Within r²SCAN+rVV10, a 6-atom Pd cluster on bare Ti-terminated TiN(111) (non-reacted adsorption configuration) (remark: this method missed its lab check; a larger cell may hold a lower, longer shape; the slab's magnetism may be an artefact) is found to have an energy of the heaped or upright form less the flat-lying form of 2.74 eV.
a 3-atom In cluster on Si(100)-(2×1), with one H on each dimer atom (unreacted with the surface) was studied in GGA-PBEsol (remark: the same calculation in r2SCAN+rVV10 missed its lab check; rests on an intact structure that is metastable against reacting with the surface; the flat form isn't level), where its energy of the heaped or upright form less the flat-lying form equals 0.85 eV.
Within GGA-PBEsol, a 5-atom Sb cluster on Ta(110) (unreacted with the surface) (remark: the same calculation in r2SCAN+rVV10 missed its lab check) is found to have an energy of the heaped or upright form less the flat-lying form of 4.93 eV.
a supported Ni_4 cluster on bare m-HfO$_2$($\bar{1}$11) (non-reacted adsorption configuration) was studied in r²SCAN+rVV10 (remark: this method missed its lab check), where its energy of the heaped or upright form less the flat-lying form equals -0.06 eV.
a supported Ni_6 cluster on a single layer of MoS$_2$ (non-reacted adsorption configuration) was studied in GGA-PBEsol (remark: the same calculation in r2SCAN+rVV10 missed its lab check), where its energy of the heaped or upright form less the flat-lying form equals 0.76 eV.
Within GGA-PBEsol, a 5-atom Au cluster on Ru(0001) (unreacted with the surface) (remark: the same calculation in r2SCAN+rVV10 missed its lab check; a larger cell may hold a lower, longer shape) is found to have an energy of the heaped or upright form less the flat-lying form of 0.50 eV.
a 5-atom In cluster on α-cristobalite SiO2(101) with 4.9 single silanols per nm² (unreacted with the surface) was studied in r²SCAN+rVV10 (remark: this method missed its lab check; the flat form isn't level), where its energy of the heaped or upright form less the flat-lying form equals -0.07 eV.
Within rev-vdW-DF2, a 5-atom Mo cluster on bare α-Al2O3(0001) (unreacted with the surface) (remark: the same calculation in r2SCAN+rVV10 missed its lab check; the program warned about an electronic state; the flat form isn't level) is found to have an energy of the heaped or upright form less the flat-lying form of -0.43 eV.
Within GGA-PBEsol, Ir5 cluster on Pt(111) (non-reacted adsorption configuration) (remark: the same calculation in r2SCAN+rVV10 missed its lab check) is found to have an energy of the heaped or upright form less the flat-lying form of 0.30 eV.
a 5-atom Ir cluster on monolayer MoSe2 (unreacted with the surface) was studied in rev-vdW-DF2 (remark: the same calculation in r2SCAN+rVV10 missed its lab check), where its energy of the heaped or upright form less the flat-lying form equals -1.56 eV.
Within GGA-PBEsol, a 5-atom Al cluster on the bare MgO(100) surface (non-reacted adsorption configuration) (remark: the same calculation in r2SCAN+rVV10 missed its lab check) is found to have an energy of the heaped or upright form less the flat-lying form of -0.43 eV.
Au3 cluster on Rh(111) (non-reacted adsorption configuration) was studied in GGA-PBEsol (remark: the same calculation in r2SCAN+rVV10 missed its lab check), where its energy of the heaped or upright form less the flat-lying form equals 0.93 eV.
Within GGA-PBEsol, a 3-atom Mo cluster on the bare AlN(10$\bar{1}$0) surface (non-reacted adsorption configuration) (remark: the same calculation in r2SCAN+rVV10 missed its lab check) is found to have an energy of the heaped or upright form less the flat-lying form of 1.22 eV.
a 6-atom palladium cluster supported on bare β-Mo$_2$N(001) (non-reacted adsorption configuration) was studied in r²SCAN+rVV10 (remark: this method missed its lab check; the slab's magnetism may be an artefact), where its energy of the heaped or upright form less the flat-lying form equals 1.07 eV.
a supported Al_4 cluster on the θ-TaN(0001) surface with a complete NH layer in the next N positions (non-reacted adsorption configuration) was studied in r²SCAN+rVV10 (remark: this method missed its lab check; rests on an intact structure that is metastable against reacting with the surface; the program warned about an electronic state; the slab's magnetism may be an artefact; an idealized termination), where its energy of the heaped or upright form less the flat-lying form equals -1.24 eV.
a 3-atom Ru cluster on the bare ZrN(100) surface (non-reacted adsorption configuration) was studied in RPBE (remark: the same calculation in r2SCAN+rVV10 missed its lab check; the program warned about an electronic state), where its energy of the heaped or upright form less the flat-lying form equals 0.64 eV.
Within GGA-PBEsol, Ti6 cluster on W(110) (non-reacted adsorption configuration) (remark: the same calculation in r2SCAN+rVV10 missed its lab check) is found to have an energy of the heaped or upright form less the flat-lying form of 2.12 eV.
Within RPBE, Ni5 cluster on Cu(100) (non-reacted adsorption configuration) (remark: the same calculation in r2SCAN+rVV10 missed its lab check) is found to have an energy of the heaped or upright form less the flat-lying form of 0.00 eV.
a 3-atom In cluster on bare GaN(10-10) (unreacted with the surface) was studied in rev-vdW-DF2 (remark: the same calculation in r2SCAN+rVV10 missed its lab check), where its energy of the heaped or upright form less the flat-lying form equals 1.05 eV.
a supported Mg_2 cluster on a single layer of WSe$_2$ (non-reacted adsorption configuration) was studied in r²SCAN+rVV10 (remark: this method missed its lab check; the heaped form may be barely stable, or a saddle), where its energy of the heaped or upright form less the flat-lying form equals 0.29 eV.
Within r²SCAN+rVV10, a 3-atom Ru cluster on the bare RuAl(110) surface (non-reacted adsorption configuration) (remark: this method missed its lab check; the slab's magnetism may be an artefact) is found to have an energy of the heaped or upright form less the flat-lying form of 1.56 eV.
Within GGA-PBEsol, a 2-atom Mo cluster on the bare RuO$_2$(110) surface (non-reacted adsorption configuration) (remark: the same calculation in r2SCAN+rVV10 missed its lab check; a much lower form may have been missed; rests on an intact structure that is metastable against reacting with the surface; the slab's magnetism may be an artefact) is found to have an energy of the heaped or upright form less the flat-lying form of 3.26 eV.